{"compound": "the reaction Ta(CH3)3(NH3)Cl2* → Ta(CH3)2(NH3)Cl2* + CH3* on N-terminated ε-TaN(10-11)", "method": "harmonic transition-state theory on RPBE//rev-vdW-DF2", "remark": "the barrier may be far too high, as the path may not begin at the reactant's lowest pose", "log10 of the forward rate constant in s⁻¹ (200 °C)": 7.7, "log10 of the forward rate constant in s⁻¹ (300 °C)": 8.8, "log10 of the forward rate constant in s⁻¹ (400 °C)": 9.5, "log10 of the backward rate constant in s⁻¹ (300 °C, per site at unit coverages)": -8.0}